Computed values

[DFT-r2SCAN] Zr4PSe5 (space group C2/m, No. 12): mean atomic volume = 23.2 Å³ per atom
[DFT-HSE06] Pb4GeS2Se3 (space group R-3m, No. 166): mean atomic volume = 26.8 Å³ per atom
[DFT-PBEsol] ZnGaSnSb3 (space group Imm2, No. 44): compression modulus = 48 GPa
[HISS+SOC] C6H12N2Te4Sn (space group C2/c): me* = 1.42 mₑ
[DFT-r2SCAN] NbPt (space group Pnma, No. 62) (remark: without LO-TO splitting): maximum zone-center phonon frequency (no LO-TO splitting) = 234 cm⁻¹
[DD-RSH-CAM] RhC6N6H3 (space group P-31m, No. 162): computed lowest direct band-gap energy E_dir = 9.902 eV
[DFT-r2SCAN] La2AuZnSi2 (space group P-6m2, No. 187): density of states N(E) averaged over approximately EF ± 0.2 eV = 0.749 states/eV per atom
[optB88-vdW] WSTe (space group P63mc): elastic stiffness coefficient c33 = 53.36 GPa, elastic stiffness coefficient c44 = 15.26 GPa, Voigt-Reuss-Hill Poisson ratio ν_VRH = 0.221
[DFT-PBEsol] HfSi (hafnium monosilicide) (space group P6_3/mmc, No. 194): formation energy = -0.13 eV per atom; vs observed: HfSi (Pnma): formation enthalpy = -142 kJ/mol (298 K)
[PET-MAD-S 1.6 (machine-learned potential)] WGaCl6 (space group F-43m) (remark: without LO-TO splitting): maximum zone-center phonon frequency (no LO-TO splitting) = 384 cm⁻¹
[DFT-HSE06] Mg2Nb3O8 (space group C2/m, No. 12) (remark: doubtful: a missing or small moment may come from starting with too little spin, or none): computed energy gap = 0.00 eV
[DFT-PBEsol] RuWO5 (space group C2/c, No. 15): formation energy = -1.36 eV per atom
[DFT-r2SCAN] Pb3HgTe4 (space group P4/mmm, No. 123), at 2 GPa: (V − V0)/V0 = -4.226 %
[DFT-HSE06] La2GaNiO6 (space group R-3, No. 148): computed energy gap = 0.00 eV
[DFT-r2SCAN] HfPd6Al (space group Amm2, No. 38): density = 11.54 g/cc, average nearest-neighbour interatomic distance = 2.739 Å, lattice constant a = 7.827 Å, b = 5.573 Å, unit cell dimension c = 16.70 Å
[DFT-r2SCAN] ReFeCoGe (space group F-43m, No. 216): formation energy = 0.23 eV per atom
[DFT-r2SCAN] Ga5N4P (space group I-4m2, No. 119), on the lattice of Al5N4P: computed energy gap = 0.00 eV
[HSE06+BSE] Na2AlH5 (space group P4/mmm, No. 123), +2.4% biaxial strain in the (110) plane: median energy of optical transitions = 5.386 eV
[Stillinger-Weber (force field)] Hg3Cd5S7Se (space group P3m1, No. 156): mean atomic volume = 25.3 Å³ per atom
[DFT-HSE06] YRu3AlSn (space group P6_3/mmc, No. 194): density of states N(E) averaged over approximately EF ± 0.4 eV = 0.638 states/eV per atom
[DFT-PBEsol] Cu3Ni (space group P63/mmc), on the lattice of Cu3Al: density of states N(E) averaged over approximately EF ± 0.2 eV = 0.527 states/eV per atom
[DFT-HSE06] BaCu2O2 (space group I4_1/amd, No. 141), -3% biaxial strain in the (110) plane (remark: doubtful: two programs disagree under PBEsol): strain energy per atom = 10.61 meV atom⁻¹
[DFT-PBEsol] Pt8Cu3AgGa4 (space group Immm), at 5 GPa: density of states N(E) averaged over approximately EF ± 0.4 eV = 0.257 states/eV per atom
[optB88-vdW] HfZrSnO6 (space group I4mm, No. 107): computed energy gap = 1.40 eV
[DFT-HSE06] PtAuBi2 (space group P-3m1, No. 164): formation energy = -0.25 eV per atom
[DFT-r2SCAN] HfZrTi2O8 (space group P422): formation energy = -3.58 eV per atom
[r2SCAN+D3(BJ)] NbSn2Se4Te2 (space group P3m1) (remark: doubtful: it includes the strain energy of another functional's geometry): formation energy = -0.26 eV per atom
[DFT-PBEsol] Be8Ta3Ti (space group Fmmm, No. 69): density of states N(E) averaged over approximately EF ± 0.4 eV = 0.378 states/eV per atom, isotropic shear modulus μ (Hill approximation) = 143.5 GPa, Hill-averaged Young's modulus = 333.9 GPa, Voigt-Reuss-Hill Poisson ratio ν_VRH = 0.163, isotropic aggregate VP = 6.605 km/s, vt (polycrystal) = 4.190 km/s
[DFT-PBEsol] ZrMoNi2Ge4 (space group P4mm): density of states N(E) averaged over approximately EF ± 0.2 eV = 0.687 states/eV per atom, spin polarization P close to the Fermi level = -5.60 %, largest on-site spin moment = 0.073 Bohr magnetons
[DFT-PBEsol] MgPd4Cu4 (space group I4/mmm, No. 139): mean atomic volume = 13.3 Å³ per atom
[SCAN+rVV10] CsK5As2 (space group P3m1, No. 156): computed lowest direct band-gap energy E_dir = 0.527 eV
[AM05] Co3Ni (space group R-3m), -1.5% biaxial strain in the (0001) plane: mean atomic volume = 10.1 Å³ per atom